Relaxed structures from a DFT study of Mn on Si's site at the 90° Shockley partial in Si (Fd-3m)

They can include metastable forms and reference structures, such as a clean host or a free molecule. Learned potentials proposed many of the starting structures, and made any amorphous part.

The defect in the dipole's cell (MnSi575, charge +1, net moment 3.5 μB), relaxed in r2SCAN:
576
Lattice="18.8433 -18.9121 -0.0004 21.0148 18.9121 -0.0003 0 0 15.3992" pbc="T T T"
Si 16.454 -12.987 0.042
Si 23.083 -12.989 0.045
Si 18.67 -12.201 0.037
Si 25.256 -12.153 0.039
Si 11.933 -9.841 0.027
Si 7.476 -6.657 0.048
Si 9.706 -5.788 0.044
Si 30.751 3.405 0.043
Si 30.731 5.812 0.032
Si 32.957 6.676 0.04
Si 26.261 9.047 0
Si 28.496 9.856 0.028
Si 15.163 12.174 0.03
Si 21.755 12.209 0.035
Si 17.339 13 0.035
Si 23.971 12.994 0.045
Si 21.006 -16.151 0.097
Si 16.553 -15.348 0.082
Si 9.695 -3.372 0.066
Si 31.794 -2.862 0.07
Si 5.067 -2.75 0.105
Si 35.354 2.761 0.09
Si 8.647 2.897 0.129
Si 4.341 3.568 0.1
Si 17.238 15.354 0.082
Si 23.87 15.356 0.087
Si 19.416 16.161 0.092
Si 31.379 -0.559 0.215
Si 37.931 -0.394 0.181
Si 2.478 0.402 0.185
Si 35.666 0.402 0.228
Si 4.736 -0.394 0.256
Si 9.089 0.618 0.531
Si 11.36 0.629 1.423
Si 15.748 -0.394 1.691
Mn 29.456 -0.449 1.709
Si 24.705 0.386 1.697
Si 26.449 -3.561 1.842
Si 13.149 -3.472 1.823
Si 19.901 -3.54 1.83
Si 15.449 -2.74 1.82
Si 22.138 -2.737 1.824
Si 22.432 -0.389 1.753
Si 18.011 0.394 1.755
Si 18.29 2.744 1.816
Si 24.989 2.734 1.824
Si 11.777 2.911 1.784
Si 20.527 3.546 1.828
Si 27.294 3.455 1.832
Si 13.991 3.598 1.802
Si 14.053 5.938 1.843
Si 15.291 -9.839 1.926
Si 21.947 -9.84 1.92
Si 28.517 -9.794 1.869
Si 17.522 -9.056 1.916
Si 24.145 -9.03 1.913
Si 30.723 -6.773 1.861
Si 17.557 -6.691 1.876
Si 24.168 -6.682 1.878
Si 13.084 -5.853 1.877
Si 19.79 -5.901 1.87
Si 26.376 -5.908 1.863
Si 28.63 -2.772 1.884
Si 27.348 5.843 1.882
Si 20.635 5.907 1.867
Si 29.599 6.627 1.95
Si 16.26 6.704 1.864
Si 22.869 6.695 1.876
Si 9.685 6.801 1.862
Si 16.28 9.05 1.904
Si 22.902 9.059 1.916
Si 11.898 9.819 1.865
Si 25.134 9.841 1.927
Si 18.478 9.853 1.914
Si 17.691 -16.141 2.014
Si 19.891 -15.35 2.013
Si 13.084 -13.017 1.972
Si 19.784 -12.992 1.968
Si 15.313 -12.212 1.961
Si 21.984 -12.197 1.963
Si 10.814 -9.025 1.954
Si 10.827 -6.62 1.957
Si 32.901 -5.965 1.952
Si 6.32 -5.888 1.978
Si 32.834 -3.629 2.01
Si 6.245 -3.515 2.016
Si 34.974 -2.767 2.014
Si 8.466 -2.649 2.027
Si 31.941 2.668 2.004
Si 5.438 2.767 2.035
Si 34.173 3.52 2.004
Si 7.568 3.66 2.041
Si 7.506 5.993 1.97
Si 29.611 9.032 1.953
Si 18.439 12.209 1.955
Si 25.109 12.214 1.963
Si 20.639 13 1.964
Si 20.531 15.358 2.008
Si 22.731 16.149 2.018
Si 1.405 -0.402 2.102
Si 34.537 -0.435 2.144
Si 39.009 0.409 2.094
Si 5.804 0.42 2.205
Si 32.205 0.306 2.263
Si 8.085 -0.312 2.39
Si 12.376 -0.304 3.418
Si 27.909 0.237 3.484
Si 14.671 0.407 3.592
Si 12.025 -2.646 3.74
Si 19.09 -0.4 3.686
Si 25.656 -0.409 3.66
Si 21.349 0.404 3.688
Si 15 2.751 3.719
Si 21.616 2.757 3.75
Si 17.223 3.538 3.744
Si 10.775 3.759 3.734
Si 18.632 -9.845 3.846
Si 25.222 -9.825 3.842
Si 20.847 -9.054 3.839
Si 27.42 -9.052 3.798
Si 14.165 -9.05 3.846
Si 14.196 -6.668 3.806
Si 20.874 -6.695 3.801
Si 27.419 -6.731 3.787
Si 29.636 -6.059 3.784
Si 16.45 -5.902 3.796
Si 23.086 -5.895 3.797
Si 29.633 -3.752 3.762
Si 16.552 -3.538 3.751
Si 23.179 -3.542 3.761
Si 18.813 -2.751 3.752
Si 25.391 -2.753 3.751
Si 28.378 2.601 3.755
Si 23.88 3.539 3.751
Si 17.326 5.896 3.784
Si 23.977 5.903 3.796
Si 10.779 6.065 3.775
Si 12.998 6.745 3.772
Si 19.541 6.697 3.795
Si 26.232 6.666 3.807
Si 26.259 9.049 3.847
Si 12.998 9.067 3.791
Si 19.573 9.057 3.834
Si 15.195 9.842 3.829
Si 21.789 9.847 3.844
Si 21.004 -16.154 3.946
Si 16.547 -15.353 3.93
Si 16.449 -12.992 3.891
Si 23.08 -12.993 3.894
Si 18.665 -12.206 3.886
Si 25.254 -12.16 3.888
Si 11.926 -9.852 3.877
Si 7.476 -6.657 3.897
Si 9.706 -5.788 3.893
Si 9.696 -3.372 3.915
Si 35.346 2.756 3.938
Si 30.706 3.368 3.902
Si 4.34 3.565 3.949
Si 30.709 5.788 3.887
Si 32.941 6.659 3.893
Si 28.496 9.855 3.877
Si 15.159 12.179 3.871
Si 21.755 12.209 3.883
Si 17.337 13.003 3.883
Si 23.971 12.994 3.893
Si 17.233 15.357 3.934
Si 23.87 15.355 3.935
Si 19.413 16.161 3.936
Si 31.758 -2.881 3.96
Si 5.068 -2.75 3.953
Si 37.908 -0.396 4.005
Si 2.478 0.4 4.033
Si 35.629 0.393 4.047
Si 8.649 2.896 3.978
Si 4.736 -0.395 4.105
Si 31.23 -0.613 4.309
Si 9.093 0.618 4.381
Si 28.991 -0.625 5.319
Si 11.363 0.629 5.274
Si 15.747 -0.394 5.542
Si 22.382 -0.387 5.633
Si 18.011 0.394 5.606
Si 24.626 0.408 5.598
Si 11.778 2.911 5.634
Si 28.519 -9.798 5.72
Si 30.735 -6.787 5.718
Si 17.554 -6.692 5.727
Si 24.156 -6.699 5.725
Si 13.084 -5.854 5.727
Si 19.785 -5.903 5.722
Si 26.36 -5.931 5.707
Si 26.418 -3.595 5.674
Si 13.149 -3.472 5.673
Si 19.891 -3.543 5.686
Si 28.633 -2.912 5.668
Si 15.449 -2.74 5.67
Si 22.123 -2.739 5.683
Si 18.29 2.744 5.666
Si 24.966 2.749 5.683
Si 20.527 3.546 5.678
Si 27.269 3.471 5.684
Si 13.993 3.598 5.652
Si 14.054 5.938 5.693
Si 20.635 5.907 5.716
Si 27.338 5.855 5.731
Si 16.26 6.705 5.713
Si 22.868 6.695 5.725
Si 9.686 6.798 5.713
Si 16.28 9.051 5.75
Si 11.903 9.809 5.718
Si 13.087 -13.016 5.821
Si 19.781 -12.996 5.817
Si 15.314 -12.21 5.81
Si 21.98 -12.203 5.812
Si 15.29 -9.839 5.775
Si 21.941 -9.848 5.77
Si 17.521 -9.056 5.766
Si 10.813 -9.026 5.803
Si 24.137 -9.043 5.762
Si 10.827 -6.621 5.806
Si 32.912 -5.975 5.804
Si 6.32 -5.889 5.827
Si 7.506 5.991 5.82
Si 29.594 6.626 5.802
Si 29.609 9.032 5.803
Si 22.901 9.059 5.764
Si 25.133 9.842 5.776
Si 18.478 9.852 5.762
Si 18.439 12.208 5.802
Si 25.109 12.214 5.812
Si 20.639 13 5.812
Si 17.687 -16.145 5.861
Si 19.888 -15.353 5.861
Si 32.851 -3.642 5.869
Si 6.246 -3.516 5.865
Si 34.982 -2.757 5.869
Si 8.467 -2.65 5.876
Si 1.394 -0.404 5.943
Si 38.992 0.404 5.928
Si 31.948 2.665 5.854
Si 5.438 2.767 5.884
Si 34.172 3.524 5.852
Si 7.568 3.659 5.89
Si 20.53 15.359 5.855
Si 22.73 16.148 5.865
Si 34.587 -0.413 6.011
Si 5.807 0.419 6.052
Si 8.087 -0.312 6.239
Si 32.298 0.321 6.157
Si 12.379 -0.303 7.27
Si 28.028 0.311 7.313
Si 14.675 0.408 7.446
Si 19.073 -0.399 7.548
Si 25.739 -0.4 7.473
Si 27.42 -9.052 7.647
Si 27.421 -6.733 7.633
Si 29.641 -6.058 7.634
Si 16.449 -5.902 7.647
Si 23.093 -5.889 7.645
Si 29.647 -3.756 7.607
Si 16.548 -3.538 7.604
Si 23.197 -3.532 7.609
Si 18.808 -2.751 7.607
Si 25.417 -2.744 7.59
Si 12.026 -2.645 7.59
Si 21.321 0.41 7.561
Si 28.394 2.653 7.601
Si 15 2.753 7.572
Si 21.608 2.76 7.606
Si 17.225 3.538 7.595
Si 23.869 3.549 7.612
Si 10.774 3.758 7.584
Si 17.327 5.896 7.634
Si 10.779 6.063 7.626
Si 12.998 6.741 7.624
Si 19.543 6.695 7.647
Si 13.001 9.061 7.646
Si 16.452 -12.988 7.74
Si 23.08 -12.994 7.743
Si 18.668 -12.203 7.736
Si 25.254 -12.161 7.738
Si 11.928 -9.848 7.727
Si 18.635 -9.842 7.696
Si 25.222 -9.827 7.691
Si 20.849 -9.05 7.689
Si 14.167 -9.047 7.696
Si 7.476 -6.655 7.747
Si 14.195 -6.666 7.657
Si 20.88 -6.691 7.651
Si 9.706 -5.787 7.743
Si 30.717 5.797 7.737
Si 23.972 5.911 7.651
Si 26.226 6.673 7.66
Si 32.947 6.666 7.741
Si 19.573 9.055 7.683
Si 26.257 9.054 7.698
Si 15.199 9.836 7.68
Si 21.789 9.845 7.695
Si 28.495 9.858 7.727
Si 15.168 12.171 7.722
Si 21.755 12.207 7.732
Si 17.342 13.001 7.733
Si 23.972 12.992 7.743
Si 21.005 -16.154 7.793
Si 16.552 -15.349 7.778
Si 9.696 -3.371 7.765
Si 31.774 -2.887 7.808
Si 5.068 -2.751 7.801
Si 35.354 2.76 7.787
Si 8.647 2.896 7.828
Si 30.724 3.382 7.751
Si 4.34 3.565 7.798
Si 17.242 15.355 7.782
Si 23.871 15.354 7.783
Si 19.419 16.161 7.787
Si 4.736 -0.395 7.949
Si 37.933 -0.394 7.864
Si 2.478 0.4 7.872
Si 35.671 0.402 7.911
Si 31.32 -0.608 8.172
Si 9.09 0.618 8.231
Si 29.071 -0.621 9.139
Si 11.36 0.629 9.124
Si 15.748 -0.394 9.4
Si 24.678 0.404 9.424
Si 26.434 -3.586 9.519
Si 13.149 -3.471 9.524
Si 19.9 -3.54 9.535
Si 28.65 -2.899 9.505
Si 15.449 -2.739 9.524
Si 22.135 -2.735 9.53
Si 22.417 -0.386 9.471
Si 18.012 0.395 9.472
Si 18.29 2.745 9.521
Si 24.977 2.75 9.528
Si 11.776 2.911 9.485
Si 20.527 3.547 9.537
Si 27.276 3.486 9.533
Si 13.99 3.601 9.505
Si 14.051 5.942 9.548
Si 15.293 -9.835 9.625
Si 21.945 -9.844 9.619
Si 28.519 -9.798 9.57
Si 17.525 -9.053 9.616
Si 24.141 -9.038 9.611
Si 30.738 -6.788 9.569
Si 17.558 -6.689 9.577
Si 24.163 -6.693 9.574
Si 13.085 -5.852 9.577
Si 19.79 -5.9 9.571
Si 26.369 -5.925 9.553
Si 20.635 5.907 9.571
Si 27.341 5.864 9.581
Si 16.26 6.703 9.563
Si 22.869 6.695 9.583
Si 9.685 6.798 9.563
Si 16.282 9.047 9.601
Si 22.901 9.06 9.618
Si 11.903 9.809 9.57
Si 25.134 9.839 9.631
Si 18.479 9.851 9.612
Si 17.696 -16.14 9.709
Si 19.894 -15.349 9.71
Si 13.092 -13.011 9.67
Si 19.785 -12.992 9.666
Si 15.319 -12.206 9.66
Si 21.983 -12.199 9.662
Si 10.814 -9.022 9.653
Si 10.827 -6.618 9.656
Si 32.919 -5.983 9.653
Si 6.319 -5.888 9.677
Si 32.863 -3.653 9.713
Si 6.244 -3.515 9.716
Si 34.992 -2.759 9.716
Si 8.465 -2.649 9.726
Si 31.962 2.664 9.704
Si 5.436 2.766 9.734
Si 34.183 3.529 9.7
Si 7.566 3.659 9.74
Si 7.506 5.99 9.67
Si 29.597 6.634 9.65
Si 29.611 9.037 9.653
Si 18.443 12.206 9.652
Si 25.108 12.213 9.665
Si 20.642 12.999 9.662
Si 20.537 15.356 9.704
Si 22.735 16.148 9.715
Si 1.415 -0.402 9.792
Si 39.027 0.412 9.774
Si 34.625 -0.41 9.866
Si 5.799 0.418 9.902
Si 32.345 0.322 10.022
Si 8.082 -0.312 10.089
Si 12.373 -0.304 11.119
Si 28.066 0.32 11.123
Si 25.776 -0.395 11.315
Si 14.666 0.408 11.295
Si 25.432 -2.737 11.435
Si 12.024 -2.645 11.44
Si 19.105 -0.399 11.401
Si 21.372 0.402 11.418
Si 28.408 2.658 11.443
Si 14.998 2.752 11.421
Si 17.221 3.54 11.447
Si 10.773 3.76 11.435
Si 18.639 -9.837 11.546
Si 25.225 -9.824 11.541
Si 14.17 -9.044 11.546
Si 20.854 -9.046 11.539
Si 27.422 -9.047 11.496
Si 14.199 -6.663 11.507
Si 20.886 -6.686 11.5
Si 27.426 -6.727 11.481
Si 29.644 -6.046 11.482
Si 16.453 -5.899 11.497
Si 23.1 -5.883 11.493
Si 29.657 -3.742 11.454
Si 16.556 -3.535 11.454
Si 23.209 -3.526 11.456
Si 18.819 -2.749 11.458
Si 21.622 2.756 11.459
Si 23.886 3.536 11.468
Si 17.325 5.898 11.486
Si 23.979 5.901 11.504
Si 10.778 6.065 11.477
Si 19.541 6.698 11.498
Si 26.235 6.661 11.52
Si 12.995 6.75 11.479
Si 12.995 9.074 11.505
Si 19.573 9.057 11.535
Si 15.199 9.832 11.531
Si 21.788 9.848 11.547
Si 21.004 -16.153 11.646
Si 16.563 -15.342 11.628
Si 16.459 -12.982 11.589
Si 23.081 -12.992 11.594
Si 18.674 -12.198 11.585
Si 25.255 -12.158 11.588
Si 11.931 -9.843 11.576
Si 7.475 -6.655 11.597
Si 9.705 -5.787 11.593
Si 9.694 -3.371 11.615
Si 31.792 -2.891 11.648
Si 35.368 2.768 11.633
Si 30.735 3.394 11.592
Si 4.339 3.566 11.649
Si 30.722 5.806 11.584
Si 32.953 6.672 11.59
Si 26.26 9.047 11.554
Si 28.495 9.858 11.578
Si 15.17 12.164 11.572
Si 21.755 12.21 11.585
Si 17.345 12.997 11.582
Si 23.971 12.994 11.594
Si 17.249 15.35 11.628
Si 23.87 15.356 11.636
Si 19.426 16.159 11.635
Si 5.067 -2.75 11.654
Si 37.973 -0.392 11.704
Si 2.474 0.4 11.733
Si 35.734 0.415 11.74
Si 8.646 2.897 11.678
Si 4.733 -0.394 11.805
Si 31.355 -0.609 12.007
Si 9.087 0.619 12.081
Si 29.108 -0.596 12.962
Si 11.357 0.629 12.974
Si 15.746 -0.394 13.242
Si 28.658 -2.872 13.35
Si 22.477 -0.389 13.338
Si 18.01 0.395 13.308
Si 24.773 0.382 13.312
Si 11.775 2.911 13.334
Si 28.518 -9.79 13.422
Si 30.723 -6.751 13.436
Si 17.563 -6.685 13.427
Si 24.167 -6.688 13.423
Si 13.085 -5.852 13.427
Si 19.797 -5.896 13.422
Si 26.373 -5.915 13.4
Si 26.445 -3.577 13.367
Si 13.149 -3.472 13.373
Si 19.912 -3.536 13.386
Si 15.449 -2.739 13.37
Si 22.152 -2.733 13.383
Si 18.29 2.745 13.367
Si 24.999 2.734 13.388
Si 27.301 3.447 13.4
Si 20.528 3.547 13.382
Si 13.99 3.598 13.353
Si 27.354 5.84 13.442
Si 14.052 5.938 13.395
Si 20.635 5.908 13.418
Si 16.259 6.705 13.415
Si 22.869 6.695 13.429
Si 9.685 6.804 13.414
Si 11.895 9.836 13.43
Si 13.102 -12.999 13.519
Si 19.784 -12.992 13.518
Si 15.326 -12.198 13.509
Si 21.983 -12.198 13.513
Si 15.298 -9.829 13.475
Si 21.947 -9.841 13.469
Si 10.815 -9.022 13.503
Si 17.529 -9.049 13.466
Si 24.143 -9.034 13.461
Si 10.827 -6.618 13.506
Si 32.92 -5.988 13.501
Si 6.319 -5.888 13.528
Si 31.981 2.695 13.54
Si 34.199 3.545 13.547
Si 7.507 5.995 13.52
Si 29.602 6.633 13.5
Si 29.611 9.036 13.502
Si 16.28 9.05 13.455
Si 22.902 9.059 13.467
Si 25.134 9.841 13.48
Si 18.478 9.852 13.464
Si 18.441 12.208 13.505
Si 25.109 12.214 13.514
Si 20.64 13.001 13.515
Si 17.692 -16.141 13.564
Si 19.892 -15.35 13.563
Si 32.869 -3.663 13.556
Si 6.244 -3.515 13.566
Si 34.997 -2.764 13.557
Si 8.465 -2.649 13.576
Si 39.008 0.409 13.645
Si 5.437 2.768 13.585
Si 7.567 3.662 13.591
Si 20.532 15.359 13.559
Si 22.732 16.15 13.569
Si 1.404 -0.401 13.654
Si 34.697 -0.408 13.674
Si 5.802 0.42 13.754
Si 32.466 0.372 13.777
Si 8.083 -0.312 13.94
Si 12.374 -0.304 14.968
Si 28.324 0.228 15.075
Si 14.669 0.407 15.142
Si 19.091 -0.399 15.236
Si 25.918 -0.419 15.212
Si 21.35 0.404 15.24
Si 27.423 -9.034 15.348
Si 27.424 -6.708 15.335
Si 16.452 -5.899 15.345
Si 23.105 -5.883 15.345
Si 29.626 -3.643 15.347
Si 16.553 -3.536 15.301
Si 23.221 -3.526 15.31
Si 18.815 -2.75 15.301
Si 25.45 -2.739 15.295
Si 12.025 -2.646 15.289
Si 28.46 2.623 15.322
Si 14.999 2.751 15.269
Si 21.619 2.756 15.302
Si 17.222 3.539 15.294
Si 23.883 3.538 15.308
Si 10.773 3.759 15.284
Si 17.326 5.897 15.335
Si 23.978 5.903 15.348
Si 10.778 6.064 15.325
Si 12.996 6.745 15.323
Si 19.541 6.697 15.346
Si 12.997 9.067 15.345
Si 18.638 -9.839 15.396
Si 25.227 -9.816 15.392
Si 14.171 -9.043 15.395
Si 20.854 -9.046 15.389
Si 14.199 -6.663 15.356
Si 20.889 -6.686 15.351
Si 29.625 -5.976 15.35
Si 26.234 6.662 15.363
Si 19.573 9.057 15.385
Si 15.196 9.839 15.384
Si 21.789 9.847 15.395
